Calculated properties

* O interstitial near the amorphous HfO2/amorphous InGa3Zn2O8 interface, interface 2, depth 0.0 Å (a-HfO2), coordinated by 2 O at charge +2 and by 2 Hf, 1 In, 1 Zn at charge -2: r2SCAN (remark: one site in one model; the glass itself may hold the carrier; the defect moves or rebonds away from this site; its depth differs with its charge; the same calculation in HSE06 missed its lab check) +1/0 trap level above the valence band edge of amorphous InGa3Zn2O8 0.04 eV